[r2SCAN+rVV10] orthorhombic (Pca2_1) Hf0.5Zr0.5O2(001) ferroelectric capacitor with W(110) electrodes at zero bias, 8 cation planes thick, ordered alloy, bcc W strained to fit the film, abrupt single-domain model, polarization counted from cubic fluorite, with Hf in place of all the outermost cations at its top interface (remark: not checked against measurements; such voltages were far off in lab checks, mostly with the wrong sign): built-in voltage (ΦBn,top − ΦBn,bottom)/q at D = 0 = -0.05 V
[PBEsol on r2SCAN+rVV10 geometries] wurtzite Al0.67Sc0.33N(0001) capacitor with short-circuited Mo(110) electrodes, 8 cation planes thick, ordered alloy with zigzag chains of the rarer cation, bcc Mo strained to fit the film, single domain, with Ti in place of the metal of the electrode's first plane at its top interface (remark: not checked against measurements; an interface reacted; such voltages were far off in lab checks, mostly with the wrong sign): built-in voltage (ΦBn,top − ΦBn,bottom)/q at D = 0 = -0.50 V
[RPBE on r2SCAN+rVV10 geometries] a shorted capacitor of polar (Pca21) Hf0.5Zr0.5O2 (001) between Mo(110) electrodes, 8 cation planes thick, ordered alloy, bcc Mo strained to fit the film, abrupt single-domain model, polarization counted from cubic fluorite, with Ta in place of the metal of the electrode's first plane at its top interface (remark: not checked against measurements; such voltages were far off in lab checks, mostly with the wrong sign): built-in voltage (ΦBn,top − ΦBn,bottom)/q at D = 0 = -0.26 V
[RPBE on r2SCAN+rVV10 geometries] a shorted capacitor of polar (Pca21) Hf0.5Zr0.5O2 (111) between Ru(0001) electrodes, 6 cation planes thick, ordered alloy, hcp Ru strained to fit the film, abrupt single-domain model, polarization counted from cubic fluorite, with Mg in place of all the outermost cations and 1 O removed for each outermost cation at its top interface (remark: not checked against measurements; such voltages were far off in lab checks, mostly with the wrong sign): built-in voltage (ΦBn,top − ΦBn,bottom)/q at D = 0 = 0.77 V
[r2SCAN+rVV10] short-circuited TiN(111)/Pca2_1-Hf0.5Zr0.5O2(001)/TiN(111) heterostructure with each electrode terminated by its Ti plane, 8 cation planes thick, ordered alloy, rock-salt TiN strained to fit the film, abrupt single-domain model, polarization counted from cubic fluorite, with 1/2 F added for each outermost cation at its top interface (remark: not checked against measurements; sensitive to spin; such voltages were far off in lab checks, mostly with the wrong sign): built-in voltage (ΦBn,top − ΦBn,bottom)/q at D = 0 = 0.06 V